Simulation summary

When F-43m ZnSe(110) on Pca21 HfO2(110) is calculated with r²SCAN+rVV10, the work of separation is 0.853 J/m², the shortest distance across is 1.90 Å and the interface dipole is 1.33 eV.
We ran r²SCAN+rVV10 on TiN(100) grown on ScRh3(100) and found that its work of separation is 3.00 J/m², its shortest distance across is 2.17 Å and its contact potential is -2.10 eV.
We ran r²SCAN+rVV10 with HSE06 band edges on the NbS2/1L α-In2Se3 (octahedral In down) contact (remark: this method failed a lab check: a barrier's change between two contacts, against spectra) and found that its electron barrier is 0.742 eV and its hole barrier is 0.796 eV.
When InP(111)B grown on SrIn2P2(0001), lattice match 2 is calculated with r²SCAN+rVV10, the work of separation is 1.83 J/m², the shortest distance across is 2.49 Å and the interface dipole is 1.24 eV.